Crystal  Space group  Case  Method  Remark  On-site force constant of Ir (softest direction) [eV/Å²]  On-site force constant of Ir (intermediate direction) [eV/Å²]  On-site force constant of Ir (stiffest direction) [eV/Å²]
ZB GaAs  -  Ir_Ga, charge +1, 1 unpaired electron  DFT (PBEsol)  rough, as its electronic state depends on the k-points  16.2  16.2  16.3
diamond-cubic Ge  Fd3̄m  Ir_Ge, charge -1  hybrid DFT (HSE06)  rough, as its electronic state depends on the k-points; rough, as an atom is too loosely held to be harmonic; the force constants are rough  16.4  16.4  21.2